Computed values

Q: What does scalar-relativistic PBE0 give for a single gas-phase pair of neutral Ba and W atoms (lowest-energy electronic solution found, vs. two non-interacting atoms) (remark: not checked against measurements; lacks spin-orbit coupling, which matters here)?
A: The interaction potential at an internuclear distance of 1.2 Å is 133.7 eV, the interaction potential at an internuclear distance of 1.3 Å is 87.46 eV, the interaction potential at an internuclear distance of 1.4 Å is 57.35 eV, the interaction potential at an internuclear distance of 1.5 Å is 37.09 eV, the interaction potential at an internuclear distance of 1.6 Å is 23.46 eV and the interaction potential at an internuclear distance of 1.8 Å is 8.648 eV.

Q: What does scalar-relativistic Hartree-Fock give for a single gas-phase pair of neutral Ca and Cr atoms (lowest-energy electronic solution found, vs. two non-interacting atoms) (remark: not checked against measurements)?
A: The interaction potential at an internuclear distance of 1.1 Å is 53.92 eV, the interaction potential at an internuclear distance of 1.2 Å is 37.66 eV, the interaction potential at an internuclear distance of 1.3 Å is 26.67 eV, the interaction potential at an internuclear distance of 1.4 Å is 19.32 eV, the interaction potential at an internuclear distance of 1.5 Å is 14.26 eV and the interaction potential at an internuclear distance of 1.6 Å is 10.59 eV.

Task: estimate the scalar-relativistic r2SCAN result for a single gas-phase pair of neutral Te and Re atoms (lowest-energy electronic solution found, vs. two non-interacting atoms) (remark: not checked against measurements; lacks spin-orbit coupling, which matters here).
Answer: interaction potential at an internuclear distance of 1.8 Å 7.345 eV, interaction potential at an internuclear distance of 2 Å 0.641 eV, interaction potential at an internuclear distance of 2.2 Å -2.252 eV and interaction potential at an internuclear distance of 2.4 Å -3.085 eV

Task: estimate the scalar-relativistic MP2 result for an isolated pair of neutral Br and Sb atoms (lowest electronic state found, relative to the separate atoms) (remark: not checked against measurements).
Answer: interaction potential at an internuclear distance of 1 Å 212.9 eV, interaction potential at an internuclear distance of 1.1 Å 139.2 eV, interaction potential at an internuclear distance of 1.2 Å 92.90 eV, interaction potential at an internuclear distance of 1.3 Å 62.43 eV, interaction potential at an internuclear distance of 1.4 Å 41.66 eV and interaction potential at an internuclear distance of 1.5 Å 27.28 eV